Simulation summary

Compound, Space group, System, Method, Remark, Result
MoCuAl2, "P4/mmm, tetragonal", "point defect In_Al, 12.5% In", HSE06, -, N(E) within ~0.4 eV of EF 0.252 states/eV per atom; spin polarization near the Fermi level 24.63 %; total spin magnetic moment of the cell 2.776 μ_B; largest atomic spin magnetic moment 0.624 μ_B
CaIrCoSi2, "I-4m2, tetragonal", "point defect Ca_Ir^{0}, 25-atom cell, from the pure elements", HSE06, doubtful: it includes the strain energy of another functional's geometry, E_form 5.60 eV
ZnTe, F-43m, "W substituting for Zn, 1 in 16", PBEsol, -, ΔE_sub 4.78 eV
SrPd2Ga5, Immm, "Na substituting for Sr, 1 in 4", HSE06, -, N(E) within ~0.4 eV of EF 0.275 states/eV per atom
Mg5Pd, "P4/mmm, tetragonal", -, SevenNet-0 (machine-learned potential), without LO-TO splitting, ω_max(Γ) 249 cm-1
VTa2NbC4, R-3m, "(11-20) surface, 6.2 Å film", PBEsol, -, N(E) within ~0.2 eV of EF 0.487 states/eV per atom
In5Al2PAs6, Imm2, "neutral As interstitial, 28-atom cell", r2SCAN, -, maximum displacement of a host atom from its unrelaxed position 1.223 angstrom
L12 PtCu3, -, "point defect Zr_Pt, 1 in 8", HSE06, -, ΔE_sub 0.84 eV
aluminum, -, "point defect O_i^{0}, 27-atom cell", r2SCAN, "doubtful: the k-mesh, or the interpolation on it, may be too coarse", N(E) within ~0.4 eV of EF 0.345 states/eV per atom
ZrPd2Cu, "Pmmn, orthorhombic", "(100) surface, 4.6 Å film", HSE06, -, calculated electronic band gap 0.00 eV
V7Si, "I4/mmm, tetragonal", "(100) surface, 6.3 Å film", HSE06, -, calculated electronic band gap 0.00 eV
Ca4PdAg, P4/mcc, "(101) surface, 9.5 Å film", HSE06, -, work function Φ 2.87 eV
AuSnBi, "F-43m, cubic", "(110) surface, 12.1 Å film", vdW-DF-C09, doubtful, N(E) within ~0.2 eV of EF 0.434 states/eV per atom
palladium chloride, -, "point defect V_Pd^{0} in a sheet, 36-atom cell", r2SCAN, -, valence band maximum below the vacuum level 6.77 eV
Rh2AgGa2, P4/mbm, "neutral Ag vacancy, 30-atom cell, from the pure elements", MACE-MPA-0 (machine-learned potential), -, E_form 0.33 eV
CdGa5Al5O16, "Cm, monoclinic", "point defect Ge_Ga (site 3 of 4), 1 in 5", BEEF-vdW, doubtful, total spin magnetic moment of the cell 0.122 μ_B; largest atomic spin magnetic moment 0.048 μ_B
LaPd7As2, "I4/mmm, tetragonal", "(100) surface, 6.2 Å film", r2SCAN, -, N(E) within ~0.2 eV of EF 0.446 states/eV per atom
ordered Mg0.4Cd0.6S0.6Te0.4, "Cm, monoclinic", "point defect H_i^{0}, 30-atom cell", r2SCAN, -, maximum displacement of a host atom from its unrelaxed position 0.461 angstrom
BeTlSbCl6, P3, -, EV93, -, calculated smallest valence-to-conduction band gap at the same k-point 4.102 eV
MgSbSe2I, "C2/m, monoclinic", "(100) surface, 19.8 Å film", r2SCAN, -, valence band maximum below the vacuum level 5.64 eV
γ-tellurium dioxide, "P2_12_12_1, orthorhombic", "point defect P_O (next to 1 Te), 1 in 16", SevenNet-0+D3(BJ) (machine-learned potential), doubtful: it relaxed to a cell whose proportions differ from the given one's by over 8%, ΔE_sub 3.56 eV
NiAs-type magnesium selenide, -, "point defect Se_i^{0}, 36-atom cell, Se-rich", r2SCAN-L, -, E_form 2.52 eV
YZn12, "C2/m, monoclinic", "point defect Au_Zn (site 3 of 3), 1 in 24", HISS, -, N(E) within ~0.4 eV of EF 0.193 states/eV per atom
RuBiAs, "P2_1/c, monoclinic", -, PBEsol, -, formation energy per atom -0.12 eV atom⁻¹